{"compound": "Pb-doped, O-deficient tetragonal HfO2 (P42/nmc) with Pb on 3.12% of cation sites and compensating vacancies on 1.56% of O sites", "system": "stress-free, one quasi-random Hf31PbO63 cell", "method": "r²SCAN+rVV10", "remark": "the tetragonal cell is distorted, and is tetragonal only on average", "Bader charge of Pb (average) [e]": 1.40, "Bader charge of Hf (average) [e]": 2.73, "Bader charge of O (average) [e]": -1.37}
{"compound": "O-deficient, Pb-doped monoclinic HfO2 (P21/c), 9.38% of cation sites holding Pb and 4.69% of O sites empty for charge neutrality", "system": "stress-free, one quasi-random Hf29Pb3O61 cell", "method": "r²SCAN+rVV10", "Bader charge of Pb (average) [e]": 1.35, "Bader charge of Hf (average) [e]": 2.71, "Bader charge of O (average) [e]": -1.35}
{"compound": "monoclinic (P21/c) Hf0.5Zr0.5O2 with Pb on 3.12% of the cation sites and compensating vacancies on 1.56% of the O sites", "system": "stress-free, one quasi-random Zr16Hf15PbO63 cell", "method": "r²SCAN+rVV10", "Bader charge of Pb (average) [e]": 1.37, "Bader charge of Hf (average) [e]": 2.72, "Bader charge of Zr (average) [e]": 2.68, "Bader charge of O (average) [e]": -1.35}
{"compound": "Pb-doped, O-deficient tetragonal Hf0.5Zr0.5O2 (P42/nmc) with Pb on 9.38% of cation sites and compensating vacancies on 4.69% of O sites", "system": "stress-free, one quasi-random Zr15Hf14Pb3O61 cell", "method": "r²SCAN+rVV10", "remark": "the tetragonal cell is distorted, and is tetragonal only on average", "Bader charge of Pb (average) [e]": 1.40, "Bader charge of Hf (average) [e]": 2.72, "Bader charge of Zr (average) [e]": 2.69, "Bader charge of O (average) [e]": -1.35}